Q: What does r2SCAN meta-GGA give for CoNi2Si6 [I4/mmm] (remark: doubtful: it includes the strain energy of another functional's geometry)?
A: The E_f is -0.41 eV per atom.

Q: What does revTPSS give for SnOS [P2₁3] (remark: doubtful: it includes the strain energy of another functional's geometry)?
A: The E_f is -0.94 eV per atom.

Q: What does MACE-MPA-0 (machine-learned potential) give for MgZnSi₂O₆ [R3]?
A: The E_f is -2.57 eV per atom.

Task: estimate the DFT (PBE) result for AgSbO3 [R-3c] (remark: doubtful).
Answer: E_f -0.90 eV per atom

Task: estimate the PET-OMAD-S (machine-learned potential) result for AuCuSn₂ [P-3m1].
Answer: E_f -0.15 eV per atom

Task: estimate the DFT (PBE) result for Hf₃Ge₄Si₂ [C222] (remark: doubtful: it includes the strain energy of another functional's geometry).
Answer: E_f -0.44 eV per atom

Q: What does PBE+D3 give for SnGeSi [Imm2] (remark: doubtful: it includes the strain energy of another functional's geometry)?
A: The E_f is 0.10 eV per atom.

Q: What does MACE-MPA-0 (machine-learned potential) give for vacancy-ordered double perovskite cesium hexachlorotungstate(IV)?
A: The E_f is -1.56 eV per atom.
In experiments on it, the formation enthalpy is -1446 kJ/mol (298 K, combustion calorimetry).